amorphous HfO$_{2}$ surface with an OH density of 6.7 nm⁻², inhibitor layer of (3-aminopropyl)triethoxysilane (bound by APTES + H* → SiC7H18NO2* + C2H6O), supercell area of 1.19 nm² by rev-vdW-DF2//r²SCAN+rVV10 (remark: r2SCAN+rVV10 missed its lab check on layers' densities and losses; one patch of a glass that a learned potential made) => reaction energy per added molecule from 0 to 0.8 per nm² -1.63 eV
bare TiN(100), inhibitor layer of phenol (bound by phenol → C6H5O* + ½ H2), 1.78 nm² cell by r²SCAN+rVV10 (remark: this method missed its lab check on layers' densities and losses; its electronic state is in doubt) => reaction energy per added molecule from 0 to 0.6 per nm² -1.96 eV
clean distorted cubic-phase TaN(100), inhibitor layer of trimethoxy(propyl)silane (bound by Si(nPr)(OMe)3 → SiC6H15O3* + ½ H2), supercell area of 1.54 nm² by RPBE//r²SCAN+rVV10 (remark: r2SCAN+rVV10 missed its lab check on layers' densities and losses; its electronic state is in doubt) => reaction energy per added molecule from 0 to 0.6 per nm² 0.22 eV
pristine Mo(110), inhibitor layer of hexanethiol (bound by HexSH → C6H13S* + ½ H2), supercell area of 1.54 nm² by RPBE//r²SCAN+rVV10 (remark: r2SCAN+rVV10 missed its lab check on layers' densities and losses) => reaction energy per added molecule from 0 to 0.7 per nm² -1.56 eV